CaTi2O4 [Cmcm], Cr substituting for Ti, 1 in 12 / HSE (remark: doubtful: the cell isn't fully relaxed) / density of states within about 0.4 eV of the Fermi level: 0.000 states/eV per atom / net spin moment of the cell: 4 μB / largest spin moment on one atom: 2.564 μB
Cd2Hg2ZnSe4S [Cm] / HSE / energy of mixing from Cd2Hg2ZnS5 and Cd2Hg2ZnSe5 in the Cm structure: 4.719 meV/atom
Sc2AuGa3 [#156], neutral antisite Sc on the Au sublattice, 36 atoms/cell / r²SCAN / density of states within about 0.4 eV of the Fermi level: 0.370 states/eV per atom
B6C [#166], C-site As, substitution level 1/8 / r2SCAN+D3(BJ)-ATM / substitution energy: 0.16 eV
BaNiSb(001) surface [#198], 10.2 Å thick layer / GGA-PBEsol / surface energy: 0.70 J/m2
Ga3AlPAs3 [Pc], neutral As vacancy (next to 2 Al and 2 Ga), 32-atom cell / r²SCAN / mean outward shift of the defect site's first shell of neighbours: -0.093 Å / largest shift of a host atom: 0.696 Å
Mg3HfAu4(110) surface [#123], 4.6 Å thick layer / HSE / work function: 3.89 eV
NiCuAl3 [R3m], (11-20) surface, 5.5 Å film / r2SCAN+rVV10 / surface energy: 1.62 J/m2
Ca6PdAu5 [Cmmm], (010) surface, 15.1 Å film / r²SCAN / mean distance to the nearest neighbour: 3.019 Å / distance between the film's outermost nuclei: 12.75 Å / shortest distance between two atoms: 2.948 Å
B20 NiSi [P213], Be substituting for Si, 12.5% Be / HSE / density of states within about 0.4 eV of the Fermi level: 0.171 states/eV per atom
HfTi3As2P2 [#156], P-site C (next to 6 Ti), substitution level 1/8 / r2SCAN+SOC / density of states within about 0.4 eV of the Fermi level: 0.394 states/eV per atom
LaPdPb(10-10) surface [#189], 6.7 Å thick layer / HSE / computed band gap: 0.00 eV
Cu3AlS4 [#121] / optB88-vdW / density of states within about 0.4 eV of the Fermi level: 0.623 states/eV per atom
CsInBr3 [P-1] / r²SCAN / energy of formation: -1.55 eV/atom
Ba2Si (dibarium silicide) [#62], (010) slab, 10.5 Å thick layer / r²SCAN / surface energy: 0.49 J/m2
Sc5Ga2Si [#69], neutral antisite Sc on the Ga sublattice, 32 atoms/cell / GGA-PBEsol (remark: doubtful: it relaxed to a cell whose proportions differ from the given one's by over 8%) / density of states within about 0.4 eV of the Fermi level: 1.126 states/eV per atom
K6Cd6OCl17 [#5] / LDA / largest spin moment on one atom: 0.629 μB
CdHg5S3Se3 [Cm] / LDA (remark: doubtful: it includes the strain energy of another functional's geometry) / energy of formation: -0.34 eV/atom
Hf2GeAs3 [#115], neutral As vacancy (5-fold site), 24 atoms/cell / r²SCAN / density of states within about 0.4 eV of the Fermi level: 0.269 states/eV per atom
Na2MgSnSe4 [#82] / mTASK / hole mass (harmonic mean over directions): 0.904 m_e
TaNi6Ga [P4/mmm] / LDA / density of states within about 0.4 eV of the Fermi level: 0.420 states/eV per atom
HfTa4C5 (tetratantalum hafnium pentacarbide) [#87], (001) slab, 4.5 Å thick layer / r²SCAN / work function: 3.09 eV
AuInTe2(100) surface [#4], 20.5 Å thick layer / GGA-PBEsol / surface energy: 0.10 J/m2
Ti3Si5C8 [#8], Si-site Al (site 5 of 5), substitution level 1/10 / GGA-PBEsol / substitution energy: 1.51 eV